First-principles data

Crystal, Space group, Theory, Remark, Result
Sc₂ZrCl₄ (scandium zirconium chloride), No. 8, HSE06, -, calculated energy gap 0.9 eV
UPt2AlSi, P4/nmm, r2SCAN, -, mass density 12.63 g/cm^3; decomposition energy (negative if stable) 20 meV/atom; crystal binding energy relative to isolated atoms 5.99 eV atom⁻¹; total DOS at the Fermi energy 0.86 per eV per atom
Mn4FeRh, Cmmm, r2SCAN, the magnetic order is undecided, magnetic moment per atom 0.0 μB/atom
rutile-type iron dioxide, -, HSE06, -, calculated smallest direct gap 2.36 eV
GeCH₆, No. 36, r²SCAN+D4, -, ΔEf 0.0 eV atom⁻¹
MnVO₃ (manganese vanadium oxide), No. 148, PBE, -, ΔEf -2.0 eV atom⁻¹
PtSiS, No. 14, r2SCAN, -, mass density 8.40 g/cm^3; decomposition energy (negative if stable) 17 meV/atom; crystal binding energy relative to isolated atoms 5.25 eV atom⁻¹
BiRuSe (bismuth ruthenium selenide), No. 14, HSE06, -, calculated smallest direct gap 1.01 eV
CsCu₂AuTe₂ (cesium copper gold telluride), No. 12, HSE06, -, calculated energy gap 1.0 eV
silver mercury iodide (Ag₂HgI₄), No. 82, r2SCAN, -, magnetic moment per atom 0.0 μB/atom
CsFeCoAs₂ (cesium iron cobalt arsenide), No. 129, r2SCAN, -, magnetic moment per atom 0.0 μB/atom
MgB2C2, Pnnm, r2SCAN, -, mass density 2.53 g/cm^3; decomposition energy (negative if stable) -113 meV/atom; crystal binding energy relative to isolated atoms 6.09 eV atom⁻¹